First-principles data

DFT-LDA run on titanium monoselenide (Pnma, orthorhombic), (001) surface, 12.3 Å slab (remark: doubtful: it includes the strain energy of another functional's geometry) finished: surface energy γ = 1.4 J m-2
DFT (PBEsol) run on B2Fe3Ni (Fmm2, orthorhombic), (110) surface, 3.6 Å slab finished: WF = 4.5 eV
DFT-LDA run on Ge3S2Se2Sn (Pm, monoclinic), neutral Sn vacancy, relative to the pure elements, supercell of 32 atoms (remark: doubtful: it includes the strain energy of another functional's geometry) finished: formation energy = 2.3 eV
DFT (PBE) run on Hg5SSe2Te2 (R3m, rhombohedral), (11-20) surface, 4.4 Å slab (remark: doubtful: it includes the strain energy of another functional's geometry) finished: surface energy γ = 0.0 J m-2
r2SCAN meta-GGA run on C3PbSi3Sn, neutral Sn-on-Pb antisite in a sheet, calculated in a cell of 32 atoms (remark: doubtful) finished: density of states within about 0.4 eV of the Fermi energy = 0.196 states/eV per atom
DFT (PBEsol) run on Cd2S2SeZn (Imm2, orthorhombic) finished: unit-cell parameter a = 4.069 Å, cell length b = 12.16 Å, cell parameter along the c axis = 5.795 Å, crystallographic density Dx = 5.020 g/cm3, mean distance to the closest neighbouring atom = 2.410 Å, shortest nearest-neighbor distance = 2.318 Å
DFT (PBE) run on chromium tantalate (Cmmm, orthorhombic), (100) surface, 6.5 Å slab finished: total magnetic moment per atom = 0.5 μ_B/atom
DFT (PBE) run on PtSc2 (Pnma, orthorhombic), (001) surface, 8.3 Å slab finished: density of states within about 0.4 eV of the Fermi energy = 1.098 states/eV per atom